First-principles data

When PtNiSb4 (space group P2/m) is calculated with r2SCAN, the density of states within about 0.2 eV of the Fermi level is 0.329 states/eV per atom. We ran PBEsol on a film with its surfaces parallel to the (100) planes of Ni<sub>5</sub>Rh<sub>4</sub> (roughly 8 Å in thickness, a {110} face of the cubic parent, outermost nickel substituted with cobalt) and found that its density of states within about 0.2 eV of the Fermi level is 1.759 states/eV per atom, its spin polarisation near the Fermi level is -28.72 % and its largest spin moment on one atom is 2.036 μB. We ran r2SCAN on the (110) facet of BaCu<sub>4</sub>P<sub>2</sub> (space group C2/m) (3.8 Å thick) and found that its density of states within about 0.2 eV of the Fermi level is 0.237 states/eV per atom. We ran BEEF-vdW on the (001) facet of AlCaGa<sub>2</sub> (space group Pnma) (11.2 Å thick) and found that its density of states within about 0.2 eV of the Fermi level is 0.332 states/eV per atom. We ran WC on the (001) surface of ScHfAg (space group Pnma) (12.0 Å film) and found that its density of states within about 0.2 eV of the Fermi level is 1.704 states/eV per atom. When the (100) surface of SrCuMnGe2 (space group I-4m2) (8.4 Å film) is calculated with HISS, the density of states within about 0.2 eV of the Fermi level is 0.248 states/eV per atom, the spin polarisation near the Fermi level is 80.38 % and the largest spin moment on one atom is 4.239 μB. We ran mBEEF on the (100) surface of CaMnSb2 (space group P4/nmm) (10.7 Å film) (remark: not the ground state) and found that its density of states within about 0.2 eV of the Fermi level is 0.690 states/eV per atom, its spin polarisation near the Fermi level is 1.82 % and its largest spin moment on one atom is 3.661 μB. When the (100) facet of AgBaCuSb<sub>2</sub> (space group P4/nmm) (9.4 Å thick) is calculated with r2SCAN, the density of states within about 0.2 eV of the Fermi level is 0.429 states/eV per atom. When the (110) facet of Ag<sub>7</sub>Au<sub>3</sub> (space group C2/m) (7.8 Å thick) is calculated with r²SCAN+SOC, the density of states within about 0.2 eV of the Fermi level is 0.294 states/eV per atom. We ran r²SCAN+SOC on the (11-20) surface of W2TiSiC4 (space group P3m1) (6.4 Å film) (remark: doubtful: the cells may differ in a second way, such as a distortion that only some of them made, so their differences needn't come from the stated change) and found that its density of states within about 0.2 eV of the Fermi level is 0.270 states/eV per atom. We ran HSE06 on the (110) facet of CuGaY<sub>2</sub> (space group P4/mmm) (9.7 Å thick) and found that its density of states within about 0.2 eV of the Fermi level is 0.548 states/eV per atom. We ran HSE06 on the (010) facet of N<sub>6</sub>TiY<sub>5</sub> (space group C2/m) (5.0 Å thick) and found that its density of states within about 0.2 eV of the Fermi level is 0.208 states/eV per atom. We ran r²SCAN+D3(BJ)-ATM on the (100) facet of Cu<sub>2</sub>InLu<sub>2</sub> (space group P4/mbm) (10.9 Å thick) and found that its density of states within about 0.2 eV of the Fermi level is 0.719 states/eV per atom. We ran PBEsol on the (001) surface of CaInF6 (space group Fm-3m) (17.2 Å film) and found that its density of states within about 0.2 eV of the Fermi level is 1.924 states/eV per atom. When the (100) facet of Cu<sub>2</sub>Mg<sub>4</sub>Y<sub>3</sub> (space group C2/m) (7.7 Å thick) is calculated with PBEsol (remark: doubtful), the density of states within about 0.2 eV of the Fermi level is 0.945 states/eV per atom. We ran optPBE-vdW on the (0001) surface of Mn (space group R-3m) (9.9 Å film) and found that its density of states within about 0.2 eV of the Fermi level is 1.324 states/eV per atom. When a film with its surfaces parallel to the (10-10) planes of As<sub>2</sub>NiTi<sub>6</sub> (film thickness ~12 Å, plane indexed on the ordered lattice, Zr replacing the outermost Ti atoms) is calculated with PBEsol, the density of states within about 0.2 eV of the Fermi level is 0.900 states/eV per atom, the spin polarisation near the Fermi level is 1.52 % and the largest spin moment on one atom is 0.253 μB. We ran SOGGA on the (001) surface of WAl (space group P4/nmm) (11.6 Å film) and found that its density of states within about 0.2 eV of the Fermi level is 0.215 states/eV per atom. When the (110) facet of Hf<sub>2</sub>MoRu (space group P4/mmm) (6.8 Å thick) is calculated with r²SCAN+SOC, the density of states within about 0.2 eV of the Fermi level is 1.230 states/eV per atom. We ran r2SCAN on a (100) slab of Zr$_{6}$MoRh intermetallic (space group I4/mmm, no. 139) (t$_{film}$ = 7.0 Å) and found that its density of states within about 0.2 eV of the Fermi level is 0.840 states/eV per atom. We ran r2SCAN on CuNiSi<sub>2</sub>Zr (space group I-4m2) and found that its density of states within about 0.2 eV of the Fermi level is 0.261 states/eV per atom. We ran r2SCAN on the (100) facet of PdV<sub>5</sub> (space group C2/m) (13.3 Å thick) and found that its density of states within about 0.2 eV of the Fermi level is 0.928 states/eV per atom. We ran AM05 on the (001) facet of BRh<sub>6</sub>Zn<sub>5</sub> (space group Immm) (12.2 Å thick) and found that its density of states within about 0.2 eV of the Fermi level is 0.700 states/eV per atom. We ran LDA on the (100) surface of SrRh2Al2 (space group P4/nmm) (8.6 Å film) and found that its density of states within about 0.2 eV of the Fermi level is 0.509 states/eV per atom.